Calculations on PbSn2Ca3Te6 in C2/m, #12 (+0.5% biaxial strain in the (001) plane) with DFT-PBEsol yield a volume of 31.9 Å³/atom.
With vdW-DF-cx, we obtain for Cs2AsCl5 in I4mm a volume of 33.4 Å³/atom.
With PET-OMat-S (machine-learned potential), we obtain for TaMo2 in Cmme a volume of 16.6 Å³/atom.
Calculations on V3TiZr2O2 in Imm2, #44 with PET-OMat-S (machine-learned potential) yield a volume of 14.9 Å³/atom.
Calculations on Fr2Ag3Cl5 in C2/m with hybrid DFT (HSE06) yield a volume of 31.6 Å³/atom.
Calculations on SrLaAu2P2 in P-3m1 (-1.2% uniaxial strain along [11-20]) with HSE12s yield a volume of 22.6 Å³/atom.
Calculations on Zn2Cd2SeS3 in C2, #5 with DFT (LDA) yield a volume of 22.1 Å³/atom.
With MACE-MPA-0 (machine-learned potential), we obtain for NaCa2AlS4 in I-42m a volume of 26.1 Å³/atom.
Calculations on Y2S2Te in P-3m1, #164 with MACE-MPA-0 (machine-learned potential) yield a volume of 26.9 Å³/atom.
With DFT (r2SCAN), we obtain for Zn3CdMgS5 in R3m, #160 (-1% biaxial strain in the (0001) plane) a volume of 21.0 Å³/atom.
With PET-OMAD-S (machine-learned potential), we obtain for hexagonal Laves phase VBe2 a volume of 9.5 Å³/atom.
With DFT-PBEsol, we obtain for PbCd3S4 in Pm-3m, #221 a volume of 21.1 Å³/atom.